Calculated properties

Q: What does LAK on r2SCAN geometries give for a Zn atom (bonded to 4 O at 1.93 to 2.00 Å) in low-density non-crystalline InGaZnO4 (mass density 5.53 g/cm³) (pristine, quenched model 5) (remark: such values missed their lab check; a learned potential made the glass)?
A: The ⁶⁷Zn NMR quadrupolar coupling parameter C_Q is 21.0 MHz.